Simulation summary

[HSE06] HfGeO4 (I41/a): calculated smallest direct gap = 6.36 eV